Computed values

formula  case  functional  remark  result
Hf-substituted perovskite CaTiO3 (4 Hf on Ti sites per 8 formula units)  space group P1, single quasi-random configuration, relaxed stress-free cell, referred to pseudocubic axes a ≤ b ≤ c  PBEsol on r2SCAN+rVV10 geometries  not checked against measurements  mean Born effective charge Z*_aa of Hf 5.91 e; bb component of the Born effective charge tensor averaged over Hf sites 5.98 e; mean Born effective charge Z*_cc of Hf 5.94 e; mean Born effective charge Z*_aa of O -2.77 e; bb component of the Born effective charge tensor averaged over O sites -2.80 e; mean Born effective charge Z*_cc of O -2.80 e
coherent, periodic (110) multilayer of perovskite-phase SrTiO3 and CaHfO3  1 and 1 cation planes in turn, stress-free, space group Ccc2, pseudocubic axes a ≤ b  PBEsol on r2SCAN+rVV10 geometries  not checked against measurements  mean Born effective charge Z*_aa of Hf 6.13 e; bb component of the Born effective charge tensor averaged over Hf sites 6.13 e; mean Born effective charge Z*_cc of Hf 5.59 e; mean Born effective charge Z*_aa of Ti 5.78 e; bb component of the Born effective charge tensor averaged over Ti sites 5.78 e; mean Born effective charge Z*_cc of Ti 4.95 e
rutile-structured TiO2 with Ti-site Hf substitution (5 in 8 f.u.)  1 SQS, σ_ij = 0, SG Imm2, ideal rutile axes, a ≤ b  PBEsol on r2SCAN+rVV10 geometries  not checked against measurements  mean Born effective charge Z*_aa of Hf 5.57 e; bb component of the Born effective charge tensor averaged over Hf sites 5.57 e; mean Born effective charge Z*_cc of Hf 6.57 e; mean Born effective charge Z*_aa of Ti 5.44 e; bb component of the Born effective charge tensor averaged over Ti sites 5.44 e; mean Born effective charge Z*_cc of Ti 6.75 e
Sr4Ti3O10 in the Ruddlesden-Popper structure with 1 substitutional Hf on the Ti sublattice per 2-formula-unit cell  zero-stress C2/m geometry, axes as in the high-symmetry RP parent cell, a ≤ b  PBEsol on r2SCAN+rVV10 geometries  not checked against measurements  mean Born effective charge Z*_aa of Hf 6.40 e; bb component of the Born effective charge tensor averaged over Hf sites 6.40 e; mean Born effective charge Z*_cc of Hf 5.92 e; mean Born effective charge Z*_aa of O -3.03 e; bb component of the Born effective charge tensor averaged over O sites -3.03 e; mean Born effective charge Z*_cc of O -2.88 e